Calculated properties

## wurtzite AlN with Ga on 4.17% of the cation sites and Y on 4.17% of the cation sites, stress-free, one quasi-random Al44Ga2Y2N48 cell
HSE06 hybrid DFT results
remark: the same calculation in r2SCAN+rVV10 missed its lab check
ε∞ (E ⊥ c): 4.28
high-frequency relative permittivity ε∞ along c: 4.44

## hydrogenated amorphous silicon nitride (a-SiN:H, 20 at.% H, Si44N62H26 supercell), reaction Si-H + HBr → Si-Br + H2 of one molecule with one Si-H bond, a single 1.48 Å bond taken as typical, Si under attack has 1 Si–H and 3 Si–N bonds, leaving H is bonded to 1 Si
r2SCAN+rVV10 results
remark: this method missed its lab check on reaction energies; the glass is a bond-switching model
ΔrG at 25 °C and gas partial pressures of 1 bar each, with the by-product released as a gas: -0.02 eV
ΔrG at 400 °C and gas partial pressures of 1 bar each, with the by-product released as a gas: 0.09 eV
ΔrG at 900 °C and gas partial pressures of 1 bar each, with the by-product released as a gas: 0.21 eV

## W (Im-3m, cubic), exchange of a solute Rh atom with a neighboring W vacancy, 2.74 Å hop along (0.5, 0.5, 0.5) in fractional coordinates
r2SCAN meta-GGA results
remark: not checked against measurements
saddle-point energy relative to the initial state: 1.16 eV

## the gas-phase reaction Si(NHtBu)4 → Si(NHtBu)3 + NHtBu
a collision-limit estimate on PBE0-D3(BJ) results
remark: not checked against measurements
log10 of an upper bound on the high-pressure rate constant in s⁻¹ at 200 °C: -24.0
log10 of an upper bound on the high-pressure rate constant in s⁻¹ at 300 °C: -16.1
log10 of an upper bound on the high-pressure rate constant in s⁻¹ at 400 °C: -10.6

## porous organosilicate glass (SiCOH) with a CH3:Si ratio of 2:3 (Si27C18O45H54 model), reaction Si-CH3 + HF → Si-F + CH4 of one molecule with one Si-CH3 bond, a single typical 1.84 Å bond between the attacked Si (bound to 3 O, 1 C) and the leaving C (bound to 3 H, 1 Si, angles to the bond 111°, 111°, 111°)
PBE0-D3(BJ) on r2SCAN+rVV10 geometries results
remark: barely checked against measurements; the glass is a bond-switching model; probably about 0.2 eV too low, to judge by coupled cluster on molecules
saddle-point energy (isolated molecule + pristine glass taken as zero): 1.61 eV
ΔE‡ relative to the molecule's lowest minimum beside the bond: 1.77 eV

## a free-standing (-101) film of 8 cation layers cut from monoclinic (P21/c) ZrO2, with 3 × (O added as a peroxide) on each face per 35 Å² cell
r2SCAN+rVV10 results
remark: not checked against measurements
mean cation q_Bader (cation layer 1 from the surface, two-face average): 2.62 e
mean cation q_Bader (cation layer 2 from the surface, two-face average): 2.66 e
mean cation q_Bader (cation layer 3 from the surface, two-face average): 2.68 e
mean cation q_Bader (cation layer 4 from the surface, two-face average): 2.67 e

## gaseous YMe2, name: dimethylyttrium
ωB97M-V without VV10//ωB97X-D3(BJ) results
magnitude of the dipole moment: 2.12 D

## ZnInGaO4 (R3m, rhombohedral), nitrogen replacing oxygen, ordered structure, O site coordinated by 3 Ga and 1 Zn, -1 charge state, electron-phonon scattering neglected, defect concentration 1×10²⁰ cm⁻³, directionally averaged
r2SCAN + T-matrix and Boltzmann transport results
remark: this method missed its lab check on dopants that give free carriers; the defect's scattering is probably a little low; the real, disordered material conducts heat much less well; probably a little high, from the phonon mesh
relative decrease in lattice thermal conductivity κL at 300 K: 3.5 %
additional thermal resistivity at 300 K: 1.5 m K/kW

## slab model of the monoclinic Hf0.5Zr0.5O2 (010) surface (P21/c, free-standing, 6 cation layers), ordering: alternating Hf/Zr planes, cell: 1×2, adsorbates: none
one-shot HSE06 on r2SCAN+rVV10 orbitals and geometries results
remark: not checked against measurements; the k-mesh can miss a band edge
electron affinity E_vac − EC (bulk EC, avg. of both faces): 3.45 eV

## dissociative ionization of gaseous ZrBr by electron impact to form Zr⁺ + Br + 2 e⁻
B2GP-PLYP-D3(BJ)//ωB97X-D3(BJ) results
remark: not checked against measurements; includes a large, rough spin-orbit shift; a ground state's spin is unsure; an atom's spin-orbit lowering may be too small
thermochemical onset at 0 K: 10.54 eV

## the gas-phase dissociation SiCl2(OSiH3) → SiCl(OSiH3) + Cl
r2SCAN-D4//ωB97X-D3(BJ) results
remark: not checked against measurements
bond strength (BDE, 0 K): 3.09 eV

## anatase TiO2 with 1 La for Ti and 1 V for Ti in 8 formula units, lowest arrangement found, stress-free, space group P1, the ideal anatase cell's axes a ≤ b
DFT (PBEsol) results
remark: not checked against measurements; functionals give different space groups
lattice constant a: 3.719 Å
unit-cell dimension b: 3.817 Å
c-axis lattice constant: 10.556 Å
cell volume divided by the number of formula units: 37.45 Å^3
max. cell-angle deviation from 90°: 1.5 deg

## N on O's site with added H near the interface of amorphous HfO2 on amorphous InGa3Zn2O8, 6.4 Å into the amorphous InGa3Zn2O8 from interface 1
HSE06 hybrid DFT results
remark: one site in one model; includes a wider rearrangement of the stack; its depth differs with its charge; not checked against measurements
binding energy of H relative to a free H atom (positive if bound), Fermi level at the VBM of amorphous InGa3Zn2O8: 5.59 eV

## amorphous In-Ga-Zn-O (In:Ga:Zn = 1:1:2), O atom (bonded to 1 In and 3 Zn; 3.79 Å from the defect) at an O vacancy holding one H (charge +1; as H on metal; the missing O was bonded to 1 In, 1 Ga and 2 Zn; nearest metals Zn at 1.9 Å, Ga at 1.9 Å, In at 2.2 Å, Zn at 2.4 Å and In at 3.4 Å)
LAK on r2SCAN geometries results
remark: such values missed their lab check; a learned potential made the glass; the sign means little, as η is near 1
¹⁷O quadrupole coupling C_Q (eQV_zz/h): -2.54 MHz

## clean Rh(111), Cl atom (bonded to Ta) of intact adsorbed TaCl5, adsorbed at a surface density of 1.01 × 10¹⁴ per cm²
PBEsol ΔSCF on r2SCAN+rVV10 geometries results
remark: not checked against measurements; a charge-transfer final state, so the main line may lie higher
ΔEB(Cl 2p3/2) vs. TaCl5(g) (Cl bound to Ta, 2.27 Å from its heavy neighbor) after adding the work function Φ of the adsorbate-free surface: -3.12 eV

## Ni2Zn11 (I-43m)
rev-vdW-DF2 results
remark: not checked against measurements
enthalpy of formation at 298 K (harmonic approximation): -0.149 eV/atom